Simulation summary

formula  symmetry  system  theory  remark  result
half-Heusler ZrIrAs  F-43m  -  HSE06  -  theoretical minimum direct band gap 1.06 eV; theoretical band gap in the presence of spin-orbit coupling 0.87 eV
orthorhombic In2GaN3  Cmc21  neutral vacant Ga site  r²SCAN  unsure  vacancy-induced change in total magnetic moment 0.00 μB
L10 platinum manganese  -  -  r²SCAN  -  modulus of rigidity 95 GPa; tensile modulus 243 GPa
tetragonal TiFe40Zn7  P-42m  -  r²SCAN  -  B0 163 GPa
orthorhombic HoNi4In  Cmmm  -  r²SCAN  -  modulus of rigidity 63 GPa; tensile modulus 166 GPa
BiSc3S6  P21/m  -  r²SCAN  -  net spin moment 0.00 Bohr magnetons per atom
CdSc4Hf(AsO4)6  Imm2  -  r²SCAN  -  net spin moment 0.00 Bohr magnetons per atom
hexagonal CaY4Sb4Te  P63mc  -  r²SCAN  -  formation enthalpy -1.46 eV per atom
rhombohedral VZn3Ga3  R-3m  -  r²SCAN  -  mean atomic volume 15.6 Å3/atom
tetragonal SrSnAs2  I4/mcm  -  r2SCAN+rVV10  -  B0 48 GPa
ZnBe4O5  Cmc21  -  HSE06  -  theoretical VBM–CBM gap 6.63 eV
cubic YZrRh2(311)  Fm-3m  -  r²SCAN  -  specific surface energy 1.53 J m-2
triclinic Zn2Be8Se7S3(20-1)  P1  -  r2SCAN+rVV10  -  specific surface energy 0.64 J m-2
tetragonal CaYNiGa2Si  I-4m2  -  r²SCAN  -  density 4.98 g/cm^3; ΔE vs. competing phases 43 meV/atom; E_coh 4.23 eV per atom; electronic density of states at the Fermi level N(EF) 0.45 per eV per atom
tetragonal CdSiTe3  I-42d  vacant Te site  the study of a defect in DD-RSH-CAM (with r2SCAN+rVV10's lattice and size correction)  -  donor level below the CBM (DD-RSH-CAM) 1.62 eV
CsAuC8  Pmmm  -  r2SCAN+rVV10  with spin-orbit coupling  ΔE vs. competing phases 90 meV/atom